Compound	Case	Functional	Remark	Result
CoSi2(111) (bare, Si-Co-Si termination)	N atom (bonded to 2 H and N, and to Si of the surface) of intact adsorbed N2H4, adsorbed at an areal density of 0.91/nm²	r2SCAN on r2SCAN+rVV10 geometries	-	N Bader charge (ground state) -1.06 e; N Bader charge (core-hole state, incl. hole charge) -1.13 e; Bader electrons gained by the adsorbate upon core-hole creation (overestimates the charge transfer) 0.40
free pair of neutral chromium and arsenic atoms	spin treatment: unrestricted, state: lowest found	scalar-relativistic r2SCAN	-	S² expectation value at an internuclear distance of 0.25 Å 0.75; S² expectation value at an internuclear distance of 0.3 Å 0.75; S² expectation value at an internuclear distance of 0.35 Å 0.75; S² expectation value at an internuclear distance of 0.4 Å 0.76; S² expectation value at an internuclear distance of 0.45 Å 0.76; S² expectation value at an internuclear distance of 0.5 Å 0.76
amorphous InGaZnO4 quenched at 270 K/ps	O atom (bonded to 2 In, 1 Ga and 1 Zn; 2.59 Å from the defect) at an O vacancy holding one H (charge +1; as H on metal; the missing O was bonded to 2 In and 2 Zn; nearest metals Zn at 1.8 Å, Zn at 1.8 Å, In at 2.6 Å, In at 2.7 Å and Ga at 2.8 Å)	r²SCAN	such values missed their lab check; a learned potential made the glass	¹⁷O quadrupole coupling C_Q (eQV_zz/h) 3.02 MHz; asymmetry parameter of the nuclear quadrupole interaction 0.06
amorphous In-Ga-Zn-O (In:Ga:Zn = 4:1:1)	O atom (bonded to 2 In and 1 Ga; 3.81 Å from the defect) at interstitial H (charge +1; as a hydroxyl; nearest metals In at 2.4 Å, In at 2.6 Å, In at 2.7 Å, Zn at 2.7 Å and In at 3.1 Å)	LAK on r2SCAN geometries	such values missed their lab check; a learned potential made the glass; the sign means little, as η is near 1	¹⁷O quadrupole coupling C_Q (eQV_zz/h) -3.51 MHz